First-principles data

Calculations on an H atom (neighbours Ga at 1.68 Å (which has 4 O), In at 2.00 Å (5 O); nearest O at 2.42 and 2.44 Å) at an O vacancy with one H 5.5 Å away (charge +1; as H on metal; the missing O was bonded to 1 In and 2 Ga; the metals nearest to the vacant site are Ga at 1.8 Å, Ga at 2.1 Å, In at 2.3 Å, Ga at 2.8 Å and Ga at 3.3 Å) in a-In–Ga–Zn–O with cation ratio In:Ga:Zn = 2:3:1 with HSE06 on r²SCAN geometries (remark: such values missed their lab check, which had only other elements; a learned potential made the glass) yield a quadrupole coupling C_Q of ²H of 0.053 MHz and a field-gradient asymmetry η of 0.66.
Calculations on an H atom (neighbours Ga at 1.54 Å (which has 3 O); nearest O at 2.56 and 2.58 Å) at interstitial H (charge -1; as H on metal; nearest metals Ga at 1.5 Å, Ga at 2.5 Å, Ga at 3.0 Å, Ga at 3.1 Å and Ga at 3.3 Å) in In-Ga-O in the amorphous phase (In:Ga at. ratio 1:2) with LAK on r²SCAN geometries (remark: such values missed their lab check, which had only other elements; a learned potential made the glass; usually not the lowest form at this charge) yield a quadrupole coupling C_Q of ²H of 0.086 MHz and a field-gradient asymmetry η of 0.03.
With HSE06 on r²SCAN geometries, we obtain for an H atom (of a hydroxyl; nearest O at 1.007 and 1.66 Å; its O has Ga at 1.92 Å (which has 4 O), Zn at 2.21 Å (3 O), In at 2.23 Å (6 O)) at interstitial H (charge -1; as a hydroxyl; nearest metals Ga at 2.3 Å, Zn at 2.6 Å, In at 2.7 Å, Ga at 2.8 Å and In at 2.8 Å) in a-In–Ga–Zn–O with cation ratio In:Ga:Zn = 3:1:2 (remark: such values missed their lab check, which had only other elements; a learned potential made the glass; it may ionize in a larger cell; metals trap two of the electrons, and in HSE06 such forms are almost never as stable as charge +1) a quadrupole coupling C_Q of ²H of 0.180 MHz and a field-gradient asymmetry η of 0.05.
Calculations on an H atom (neighbours Ga at 1.82 Å (which has 4 O), In at 1.88 Å (5 O); nearest O at 2.37 and 2.42 Å; H at 1.58 Å) at an O vacancy with two H 3.6 and 3.9 Å away (charge +2; as one H on metal and a hydroxyl; the missing O was bonded to 1 In and 3 Zn; the metals nearest to the vacant site are Zn at 1.7 Å, Zn at 2.2 Å, Zn at 2.2 Å, In at 2.5 Å and Zn at 3.0 Å) in a-In–Ga–Zn–O with cation ratio In:Ga:Zn = 2:1:3 with HSE06 on r²SCAN geometries (remark: such values missed their lab check, which had only other elements; a learned potential made the glass) yield a quadrupole coupling C_Q of ²H of 0.068 MHz and a field-gradient asymmetry η of 0.28.
With HSE06 on r²SCAN geometries, we obtain for an H atom (neighbours Zn at 1.78 Å (which has 3 O), Zn at 1.78 Å (3 O), Zn at 1.85 Å (3 O); nearest O at 2.89 and 2.92 Å) at an O vacancy holding one H (charge +1; as H on metal; the missing O was bonded to 4 Zn; nearest metals Zn at 1.6 Å, Zn at 2.0 Å, Zn at 2.1 Å, Zn at 2.9 Å and Zn at 3.5 Å) in Ga-Zn-O in the amorphous phase (Ga:Zn at. ratio 1:5) (remark: such values missed their lab check, which had only other elements; a learned potential made the glass) a quadrupole coupling C_Q of ²H of -0.043 MHz and a field-gradient asymmetry η of 0.41.
Calculations on an H atom (of a hydroxyl; nearest O at 0.979 and 2.19 Å; its O has Ga at 1.86 Å (which has 4 O), Ga at 2.00 Å (5 O)) at interstitial H (charge -1; as a hydroxyl; nearest metals Ga at 2.4 Å, Ga at 2.6 Å, Ga at 2.9 Å, Zn at 3.0 Å and Ga at 3.1 Å) in amorphous Ga-Zn oxide (Ga:Zn = 2:1) with LAK on r²SCAN geometries (remark: such values missed their lab check, which had only other elements; a learned potential made the glass; metals trap two of the electrons) yield a quadrupole coupling C_Q of ²H of 0.253 MHz and a field-gradient asymmetry η of 0.09.
With r2SCAN, we obtain for an H atom (neighbours Ga at 1.54 Å (which has 3 O); nearest O at 2.50 and 2.58 Å) at interstitial H (charge -1; as H on metal; nearest metals Ga at 1.5 Å, Ga at 2.6 Å, Ga at 2.6 Å, In at 2.9 Å and Zn at 3.2 Å) in amorphous In-Ga-Zn oxide (In:Ga:Zn = 1:4:1) (remark: such values missed their lab check, which had only other elements; a learned potential made the glass; usually not the lowest form at this charge; includes a lasting rearrangement of the glass) a quadrupole coupling C_Q of ²H of 0.079 MHz and a field-gradient asymmetry η of 0.05.
Calculations on an H atom (of a hydroxyl; nearest O at 0.984 and 1.75 Å; its O has Zn at 1.92 Å (which has 4 O), In at 2.14 Å (4 O)) at interstitial H (charge -1; as a hydroxyl; nearest metals Zn at 2.4 Å, Zn at 2.4 Å, In at 2.6 Å, In at 2.7 Å and Zn at 2.7 Å) in In-Zn-O in the amorphous phase (In:Zn at. ratio 1:2) with HSE06 on r²SCAN geometries (remark: such values missed their lab check, which had only other elements; a learned potential made the glass; it may ionize in a larger cell; metals trap two of the electrons, and in HSE06 such forms are almost never as stable as charge +1; includes a lasting rearrangement of the glass) yield a quadrupole coupling C_Q of ²H of 0.231 MHz and a field-gradient asymmetry η of 0.07.
Calculations on an H atom (neighbours In at 1.92 Å (which has 4 O), In at 2.03 Å (4 O); nearest O at 2.63 and 2.65 Å) at an O vacancy holding one H (charge +1; as H on metal; the missing O was bonded to 3 In and 1 Zn; nearest metals In at 2.1 Å, Zn at 2.4 Å, In at 2.6 Å, In at 2.7 Å and In at 3.0 Å) in amorphous In-Zn oxide (In:Zn = 2:1) with HSE06 on r²SCAN geometries (remark: such values missed their lab check, which had only other elements; a learned potential made the glass; includes a lasting rearrangement of the glass) yield a quadrupole coupling C_Q of ²H of 0.044 MHz and a field-gradient asymmetry η of 0.42.
With HSE06 on r²SCAN geometries, we obtain for an H atom (neighbours In at 1.76 Å (which has 5 O), Ga at 2.06 Å (4 O); nearest O at 2.41 and 2.58 Å) at an O vacancy with two H 2.2 and 4.7 Å away (charge +2; as one H on metal and a hydroxyl; the missing O was bonded to 2 In, 1 Ga and 1 Zn; the metals nearest to the vacant site are Zn at 2.0 Å, Ga at 2.1 Å, In at 2.5 Å, In at 2.9 Å and Ga at 3.2 Å) in a-In–Ga–Zn–O with cation ratio In:Ga:Zn = 1:2:1 (remark: such values missed their lab check, which had only other elements; a learned potential made the glass) a quadrupole coupling C_Q of ²H of 0.048 MHz and a field-gradient asymmetry η of 0.41.
With r2SCAN, we obtain for an H atom (neighbours In at 1.91 Å (which has 5 O), In at 2.08 Å (5 O), In at 2.37 Å (5 O); nearest O at 2.55 and 2.64 Å; H at 2.30 Å) at an O vacancy holding two H (charge 0; as two H on metals; the missing O was bonded to 3 In and 1 Zn; nearest metals In at 2.1 Å, In at 2.1 Å, Zn at 2.3 Å, In at 2.5 Å and Zn at 2.9 Å) in a-In–Ga–Zn–O with cation ratio In:Ga:Zn = 3:1:1 (remark: such values missed their lab check, which had only other elements; a learned potential made the glass) a quadrupole coupling C_Q of ²H of 0.048 MHz and a field-gradient asymmetry η of 0.31.
With HSE06 on r²SCAN geometries, we obtain for an H atom (neighbours Zn at 1.69 Å (which has 3 O), Zn at 1.76 Å (3 O); nearest O at 2.71 and 2.80 Å) at an O vacancy holding two H (charge +2; as one H on metal and a hydroxyl; the missing O was bonded to 2 In and 2 Zn; nearest metals Zn at 1.9 Å, Zn at 1.9 Å, In at 2.6 Å, In at 2.9 Å and Zn at 3.3 Å) in In-Zn-O in the amorphous phase (In:Zn at. ratio 1:5) (remark: such values missed their lab check, which had only other elements; a learned potential made the glass) a quadrupole coupling C_Q of ²H of 0.057 MHz and a field-gradient asymmetry η of 0.22.